Simulation summary

Ni (space group P6/mmm); r²SCAN (remark: doubtful: it includes the strain energy of another functional's geometry); energy relative to fcc 138.2 meV/atom
hexagonal close-packed Pb; MEAM (force field); energy relative to fcc 2.83 meV/atom
hcp Cu (space group P63/mmc); GFN1-xTB (tight binding); energy relative to fcc 4.28 meV/atom
hcp Pt; PBE+SOC (remark: doubtful: it includes the strain energy of another functional's geometry); energy relative to fcc 47.53 meV/atom
Al (space group Im3̄m); SevenNet-l3i5 (machine-learned potential); energy relative to fcc 64.09 meV/atom
Ce (space group Im3̄m); SCAN (remark: doubtful: it includes the strain energy of another functional's geometry); energy relative to fcc 289.4 meV/atom